Computed values

Mn3Cu3HgAl5 (P4mm)
functional: MACE-MPA-0 (machine-learned potential)
remark: without LO-TO splitting
ω_max(Γ): 299 cm-1

cubic Mg₂Ge, on the lattice of Mg2Si
functional: PBEsol
bulk modulus B: 56 GPa
experiment: unstrained Mg2Ge (Fm-3m): bulk modulus = 54.6 GPa (Voigt average from measured stiffnesses)

monoclinic zirconium platinum sulfide (ZrPtS₄) (C2/m), -1.6% uniaxial strain along [001]
functional: PET-OMAD-S+D3(BJ) (machine-learned potential)
remark: without LO-TO splitting
ω_max(Γ): 355 cm-1

Ag3In3SnSb (Pm), -1.2% biaxial strain in the (010) plane
functional: PBE
DOS within ~0.2 eV of EF: 0.373 states/eV per atom
elastic strain energy: 0.400 meV per atom
mean biaxial stress (tension positive): -0.205 GPa

rhombohedral CoAgCu₂ intermetallic (R-3m)
functional: EAM (force field)
atomic volume: 13.4 Å3/atom

hexagonal tantalum niobium phosphide (TaNbP₂) (P-6m2)
functional: r²SCAN
atomic volume: 15.9 Å3/atom

tetragonal lithium cadmium tantalum oxide (Li₂CdTa₂O₇) (I4/mmm)
functional: MACE-MPA-0 (machine-learned potential)
ΔHf: -2.51 eV per atom

trigonal indium gallium aluminum nitride (In₃GaAl₂N₆) (P3m1), P3m1 order with 0% unlike pairs
functional: HSE06@PBE
calculated electronic band gap: 1.42 eV

monoclinic BiSbSeTe₂ (Cm), -1% biaxial strain in the (001) plane
functional: PBE+D3(BJ)
longest Se–neighbour distance in the first coordination sphere: 2.891 Å
strain component in the direction normal to (001): 0.947 %

monoclinic hafnium vanadium oxide (HfVO₄) (P2₁)
functional: PBE
DOS within ~0.4 eV of EF: 0.404 states/eV per atom
spin polarisation of the electronic states near the Fermi level: 97.95 %
maximum local spin moment: 0.785 Bohr magnetons

rhombohedral lead indium zirconium oxide (PbIn₂ZrO₆) (R32)
functional: PBE
effective mass of electrons: 0.91 m₀

vanadium nickel sulfide (V₂NiS₅), freestanding sheet, on the lattice of Ta2NiS5
functional: PBE
average nearest-neighbor distance: 2.287 Å
vertical height h between the lowest and highest atoms: 3.739 Å
mean distance d_avg of the 8 nearest atoms from the V site: 2.483 Å